First-principles data

Q: What does PBEsol + Boltzmann transport give for fluorite PtAl2(110) under a thin melt-quenched Al2O3 layer (layer of 51 atoms per nm², mean of 2 samples, 148 Å² surface cell) (remark: the same calculation in r2SCAN missed its lab check on pure metals; a learned potential made the layer)?
A: The surface diffuseness 1 − p (0 = fully specular) is 0.893, the Δρ·d per surface, thick-film limit, averaged over current directions is 12.94 μΩ cm nm, the (ρ_film − ρ0)·t/2 for a thick film with two identical surfaces, j ∥ [1-10] is 12.26 μΩ cm nm and the (ρ_film − ρ0)·t/2 for a thick film with two identical surfaces, j ∥ [001] is 13.62 μΩ cm nm.